Task: estimate the HISS result for an extra hydrogen atom in an interstitial position near the (001) Si/SiO₂ boundary (atomistic model 2) (bonded to 2 Si (charge +1) or 1 Si (charge -1), 1.4 Å into Si from interface 1) (remark: one site in one model; shallow levels aren't counted; includes a wider rearrangement of the stack).
Answer: stable defect charge at EF − EV = 0, with EV that of Si 1 e and equilibrium charge state at EF = EC in Si -1 e

Q: What does TASK give for interstitial H near the interface of HfSiO4 on Si(001) (0.2 Å into the amorphous HfSiO4 from interface 2, the lower (001) face of Si against HfSiO4, bonded to 2 Si at charge +1, bonded to 1 Si at charge -1) (remark: one site in one model; shallow levels aren't counted)?
A: The stable defect charge at EF − EV = 0, with EV that of Si is 1 e and the equilibrium charge state at EF = EC in Si is -1 e.